Simulation summary

| formula | symmetry | method | result | lab value |
|---|---|---|---|---|
| Lu2BeO4 | P2_1 | DFT (r2SCAN) | mass per unit volume 8.98 g/cm^3; cohesive energy per atom 6.86 eV/atom | - |
| rock-salt YBi | - | DFT (PBE) | mass per unit volume 7.79 g/cm^3; signed distance to the hull of all other phases (positive above) -229 meV/atom; cohesive energy per atom 4.28 eV/atom; density of states at the Fermi level 0.148 per eV per atom | - |
| FeVO3 | Pna2_1 | r2SCAN+U | mass per unit volume 4.81 g/cm^3; signed distance to the hull of all other phases (positive above) 29 meV/atom | - |
| NaCl-type SrTe | - | DFT (r2SCAN) | mass per unit volume 4.74 g/cm^3; signed distance to the hull of all other phases (positive above) -338 meV/atom; cohesive energy per atom 4.07 eV/atom | density 4.83 g/cm³ (rock-salt), cohesive energy 165 kcal/mol, or 3.58 eV per atom |
| CsTi2ICl4 | C2/m | r2SCAN+U+rVV10 | mass per unit volume 3.42 g/cm^3 | - |
| Mn2(SO4)3 | R-3 | DFT (r2SCAN) | mass per unit volume 3.05 g/cm^3; cohesive energy per atom 4.50 eV/atom | density 3.24 g/cm³ (hexagonal) |
| La2IrAu3Ga4 | P4mm | DFT (r2SCAN) | mass per unit volume 10.89 g/cm^3; cohesive energy per atom 4.43 eV/atom; density of states at the Fermi level 0.57 per eV per atom | - |
| CaAu2O3 | Pccm | DFT (r2SCAN) | mass per unit volume 9.31 g/cm^3; cohesive energy per atom 4.00 eV/atom; density of states at the Fermi level 0.07 per eV per atom | - |
| MnNb2O6 | P4_2/mnm | r2SCAN+U | mass per unit volume 5.27 g/cm^3; signed distance to the hull of all other phases (positive above) 39 meV/atom | MnNb2O6 (columbite, Pbcn): density 5.316 g/cm³ (X-ray density) |
| Ge3As3Te2 | R-3m | r2SCAN+rVV10 | mass per unit volume 5.72 g/cm^3; signed distance to the hull of all other phases (positive above) 38 meV/atom; cohesive energy per atom 3.32 eV/atom; density of states at the Fermi level 0.07 per eV per atom | - |
| HfOS | R-3m | r2SCAN+rVV10 | mass per unit volume 7.61 g/cm^3; signed distance to the hull of all other phases (positive above) 70 meV/atom; cohesive energy per atom 6.99 eV/atom | - |
| KCu3S2 | P-3m1 | DFT (PBE) | mass per unit volume 3.30 g/cm^3; cohesive energy per atom 3.45 eV/atom | KCu3S2 (CsAg3S2 type, C2/m): density 4.46 g/cm³ (X-ray density, X-ray diffraction) |
| Gd4BiAuO4 | Cmmm | DFT (r2SCAN) | mass per unit volume 9.30 g/cm^3; cohesive energy per atom 6.15 eV/atom | - |
| NaSbS2 | Cc | rev-vdW-DF2 | mass per unit volume 3.56 g/cm^3; signed distance to the hull of all other phases (positive above) 23 meV/atom | NaSbS2 (β, NaCl type, high-temperature modification, Fm-3m): density 3.54 g/cm³ (directly measured, not X-ray density) |
| CrF4 | Imm2 | r2SCAN+U | mass per unit volume 2.68 g/cm^3; signed distance to the hull of all other phases (positive above) 33 meV/atom | CrF4 (amorphous): density 2.89 g/cm³ |
| rock-salt NaF | Fm-3m | DFT (r2SCAN) | mass per unit volume 2.88 g/cm^3; cohesive energy per atom 3.93 eV/atom | density 2.79 g/cm³ (cubic, single crystal, 298 K), cohesive energy 760 kJ/mol (atomization energy of the solid, per formula unit) |
| Cr2CCl2 | P6_3/mmc | r2SCAN+rVV10 | mass per unit volume 4.18 g/cm^3; signed distance to the hull of all other phases (positive above) 141 meV/atom; cohesive energy per atom 4.31 eV/atom | - |
| CaCuSn | P6_3/mmc | DFT (PBE) | mass per unit volume 5.39 g/cm^3; signed distance to the hull of all other phases (positive above) 45 meV/atom; cohesive energy per atom 3.28 eV/atom; density of states at the Fermi level 0.47 per eV per atom | - |
| Na2RuF6 | P-31m | DFT (r2SCAN) | mass per unit volume 3.68 g/cm^3; signed distance to the hull of all other phases (positive above) 20 meV/atom; cohesive energy per atom 4.03 eV/atom | - |
| wurtzite MgSe | - | r2SCAN+rVV10 | mass per unit volume 3.29 g/cm^3; signed distance to the hull of all other phases (positive above) 19 meV/atom; cohesive energy per atom 3.71 eV/atom | MgSe (phase not stated): density 4.21 g/cm³, cohesive energy 662 kJ/mol (heats of formation) |
| YMgPt2 | Fm-3m | DFT (r2SCAN) | mass per unit volume 11.17 g/cm^3; signed distance to the hull of all other phases (positive above) 73 meV/atom; cohesive energy per atom 5.36 eV/atom; density of states at the Fermi level 0.46 per eV per atom | - |
| Mn2GeO4 | Pnma | r2SCAN+U | mass per unit volume 4.78 g/cm^3 | density 4.82 g/cm³ (α, olivine type, X-ray density) |
| tetragonal KCrF3 | - | DFT (r2SCAN) | mass per unit volume 3.37 g/cm^3; signed distance to the hull of all other phases (positive above) 68 meV/atom; cohesive energy per atom 4.27 eV/atom | - |
| Be3Co2O5 | Cc | r2SCAN+U | mass per unit volume 4.33 g/cm^3 | - |